We ran DFT-r2SCAN on Au2Cd3In in Pmc2_1, no. 26 and found that its formation energy per atom is -0.19 eV/atom.

When CuAl2-type iron distannide is calculated with phonons alone in PBEsol, with the spins held in order, at 300 K, the mean free path of conduction electrons at 300 K limited by lattice vibrations alone is 19.1 nm and the resistivity due to electron-phonon scattering at 300 K is 35.13 μΩ cm.

We ran DFT-r2SCAN on CaBeSe2 in I-42d, no. 122 and found that its formation energy per atom is -1.44 eV/atom.

When MgAg5Au4 in P-1, no. 2 is calculated with G0W0@r2SCAN, the hot-electron lifetime at 2 eV (G0W0) is 14.1 fs, the inelastic mean free path (IMFP) of 2 eV electrons from G₀W₀ is 18.5 nm, the inelastic mean free path (IMFP) of 5 eV electrons from G₀W₀ is 3.8 nm, the inelastic lifetime τ of 2 eV holes in the G0W0 approximation is 17.8 fs and the hole IMFP at 2 eV (G0W0) is 14.81 nm.

We ran DFT-r2SCAN on BaCu2O2 (100) in I4_1/amd, no. 141 (remark: may be polar) and found that its surface energy is 0.86 J/m2.

We ran DFT-r2SCAN on Hf2SiAs3 in P-4m2, no. 115 and found that its ρ is 9.33 g/cm^3, its formation energy with respect to competing phases is 11 meV per atom, its cohesive energy of the solid is 5.13 eV/atom and its electronic DOS g(EF) is 0.27 per eV per atom.

We ran DFT-r2SCAN on Fe2AlB2 MAB phase (111) and found that its vacuum work function is 4.87 eV.

When D019 Fe3Ga in P63/mmc is calculated with DFT-r2SCAN, the magnetic moment per atom is 1.84 μB per atom.

When sodium antimony disulfide in C2/m, no. 12 is calculated with DFT-r2SCAN, the electronic contribution to the dielectric constant is 17.01.

When BiRu2O6 in P-31m is calculated with DFT-r2SCAN, the average volume per atom is 12.8 A^3/atom.

When aluminum arsenide (temperature: 300, mass of: Al, mass: 74.9) is calculated with Boltzmann equation in r2SCAN, with Al's mass set to 74.9, the off-diagonal share of the phonon thermal conductivity at 300 K from r2SCAN Boltzmann transport with one atomic species assigned a different mass is 0.00 %, the r2SCAN BTE 4ph share of heat-carrying phonon scattering at T = 300 K with mass substitution on one element is 10.0 %, the mean free path above which phonons carry half of the heat at 300 K (Boltzmann transport equation, r²SCAN, altered mass for one element) is 197.0 nm, the κph,a (300 K, r2SCAN BTE, modified mass for one atomic species) is 50.45 W/(m·K), the r2SCAN lattice thermal conductivity κ_lat in the b direction at 300 K from the Boltzmann transport equation with one element's mass altered is 50.45 W/(m·K) and the phonon thermal conductivity in the c direction at 300 K from the BTE with r2SCAN force constants and one element assigned a different mass is 50.45 W/(m·K).

When BaMg2O3 in Cmc2_1, no. 36 (temperature: 300) is calculated with Boltzmann equation in r2SCAN, the κl,avg at T = 300 K (r²SCAN) is 5.56 W/(m·K), the lowest principal lattice thermal conductivity at 300 K from the phonon Boltzmann equation with r2SCAN force constants is 5.16 W/(m·K), the κph anisotropy ratio (max/min, 300 K, r2SCAN-BTE) is 1.23, the mean ratio of phonon line width to phonon frequency at 300 K (DFT-BTE, r2SCAN) is 2.03 % and the wave-like tunneling fraction of the lattice thermal conductivity at 300 K from the Boltzmann transport equation with r2SCAN is 8.12 %.

When LiNb7O12 in P2_1/c, no. 14 is calculated with r2SCANh, the formation energy per atom is -2.61 eV/atom.

When Ni6ZnSn in Fm-3m, no. 225 is calculated with DFT-r2SCAN, the bulk elastic modulus is 187 GPa.

When Li3Zn2F7 in Cmc2_1, no. 36 is calculated with DFT-r2SCAN, the ρ is 3.90 g/cm^3, the formation energy with respect to competing phases is 30 meV per atom and the cohesive energy of the solid is 4.00 eV/atom.

When HgZn2Te3 in Imm2, no. 44 (temperature: 300, mass of: Hg, mass: 65.4) is calculated with Boltzmann equation in r2SCAN, with Hg's mass set to 65.4, the off-diagonal share of the phonon thermal conductivity at 300 K from r2SCAN Boltzmann transport with one atomic species assigned a different mass is 2.39 %, the r2SCAN BTE 4ph share of heat-carrying phonon scattering at T = 300 K with mass substitution on one element is 29.9 %, the mean free path above which phonons carry half of the heat at 300 K (Boltzmann transport equation, r²SCAN, altered mass for one element) is 96.8 nm, the κph,a (300 K, r2SCAN BTE, modified mass for one atomic species) is 3.95 W/(m·K), the r2SCAN lattice thermal conductivity κ_lat in the b direction at 300 K from the Boltzmann transport equation with one element's mass altered is 4.71 W/(m·K) and the phonon thermal conductivity in the c direction at 300 K from the BTE with r2SCAN force constants and one element assigned a different mass is 4.07 W/(m·K).

When B20 PtAl in P213 is calculated with G0W0@r2SCAN, the hot-electron lifetime at 2 eV (G0W0) is 15.4 fs, the inelastic mean free path (IMFP) of 2 eV electrons from G₀W₀ is 9.6 nm, the inelastic mean free path (IMFP) of 5 eV electrons from G₀W₀ is 3.8 nm, the inelastic lifetime τ of 2 eV holes in the G0W0 approximation is 11.8 fs and the hole IMFP at 2 eV (G0W0) is 3.4 nm.

We ran DFT-r2SCAN on Zr2Zn in I4/mmm and found that its electron-phonon resistivity at 300 K is 52.3 μΩ cm.

When La2Ni2Si in Immm, no. 71 is calculated with r2SCAN+rVV10, the bulk elastic modulus is 79 GPa.

When Al5As3Se3 in Cm (carriers: holes) is calculated with a thermal average over PBEsol's bands (fitted to HSE06's, with spin-orbit coupling), the hole conductivity effective mass (HSE06 bands) is 0.946 m_0.

When alpha-samarium is calculated with rev-vdW-DF2 (remark: 4f moments left out), the magnetic moment per atom is 0.00 μB per atom.

We ran DFT-r2SCAN on Sc6In2N (110) in Fm-3m, no. 225 and found that its surface energy is 1.46 J/m2.

We ran DFT-HSE06 on Zn2OSe in I-42d, no. 122 and found that its theoretical direct band gap is 1.84 eV.

We ran r2SCAN+rVV10 on CuMg2InS4 in I-42m and found that its phononic thermal conductivity κph parallel to the crystallographic a axis at 300 K from the BTE at the r2SCAN level is 9.37 W/(m·K), its lattice contribution to the thermal conductivity along b at 300 K (Boltzmann transport, r2SCAN meta-GGA) is 9.37 W/(m·K), its phonon thermal conductivity along the c axis at 300 K from r2SCAN Boltzmann transport calculations is 7.09 W/(m·K), its phonon mean free path at 50% cumulative lattice thermal conductivity at 300 K (BTE, r2SCAN) is 111.9 nm, its lattice contribution to the thermal conductivity at 300 K (directional average, single isotope per element, r2SCAN + BTE) is 8.68 W/(m·K) and its four-phonon scattering fraction for heat-carrying modes at 300 K from the Boltzmann transport equation with r2SCAN is 16.6 %.

When BaMgGe in P4/nmm, no. 129 is calculated with r2SCAN+rVV10, the formation energy per atom is -0.66 eV/atom.

When GaAlN2 in Pmc2_1, no. 26 is calculated with G0W0@r2SCAN, the offset of the lowest direct bandgap above the fundamental bandgap in one-shot GW before excitonic corrections is 0.00 eV.

When Hf2CN in R-3m, no. 166 is calculated with r2SCAN, from the optical spectrum, the intraband plasma frequency is 6.94 eV.

We ran DFT-r2SCAN on VIr5 in Cmmm, no. 65 and found that its ρ is 20.07 g/cm^3, its formation energy with respect to competing phases is 15 meV per atom, its cohesive energy of the solid is 7.07 eV/atom and its electronic DOS g(EF) is 0.57 per eV per atom.

We ran DFT-r2SCAN on ScAgIn2 in P4/mmm, no. 123 and found that its principal plasma energy ratio ħω_p,mid/ħω_p,max is 1, its solar absorption efficiency of a flat surface is 39 %, its visible light transmission (VLT) at 10 nm film thickness is 24 %, its localised surface plasmon Q factor (−ε1/ε2) for 633 nm light is 0.13, its reflectance R at λ = 633 nm is 57 % and its absolute reflectance anisotropy between polarizations at 633 nm is 9 points.

When Mo3Ni in Pm-3n, no. 223 is calculated with DFT-r2SCAN, the bulk elastic modulus is 264 GPa.

When U3P2S in P-3m1, no. 164 is calculated with DFT-r2SCAN, the formation energy per atom is -1.50 eV/atom.

We ran DFT-r2SCAN on BaTi2Nb2O6 in I4/mmm, no. 139 and found that its ρ is 6.17 g/cm^3, its formation energy with respect to competing phases is 16 meV per atom, its cohesive energy of the solid is 6.63 eV/atom and its electronic DOS g(EF) is 0.08 per eV per atom.